Computed values

3C-SiC (F-43m), Rh on Si's site, 3C polytype, charge -1, spin 1, about Cs symmetry, nucleus: C with 4 Si at 1.88 to 1.90 Å, 4.76 Å from the atom with the most spin, mean of 4 alike, the higher in isotropic coupling's size of 2 such | HSE06 hybrid DFT (remark: the ground state is unsure) | ¹³C hyperfine A-tensor eigenvalue closest to zero: 6.63 MHz | principal ¹³C hyperfine coupling constant of intermediate magnitude: 6.64 MHz | largest-magnitude principal value of the ¹³C hyperfine tensor: 7.98 MHz | core polarisation term of the ¹³C isotropic HFCC: -0.18 MHz
cubic diamond (C), Al-Mg pair (Al_C–Mg_C), charge +1, spin 1, about C3v symmetry, nucleus: C with 4 C at 1.53 to 1.55 Å, 2.38 Å from the atom with the most spin, mean of 3 alike | HSE06 hybrid DFT | ¹³C hyperfine A-tensor eigenvalue closest to zero: 8.97 MHz | principal ¹³C hyperfine coupling constant of intermediate magnitude: 9.11 MHz | largest-magnitude principal value of the ¹³C hyperfine tensor: 15.6 MHz | core polarisation term of the ¹³C isotropic HFCC: -2.11 MHz